First-principles data

Formula	Case	Method	Remark	Mean initial-state ΔE_B(Ga 1s) for the 12 sites with Ga–O coordination number 4 (zero at the mean of all Ga sites) [eV]
amorphous gallium-zinc oxide (1:5 Ga:Zn)	12 Ga atoms, defect-free, quenched sample 5	r2SCAN	not checked against measurements; a learned potential made the glass	0.00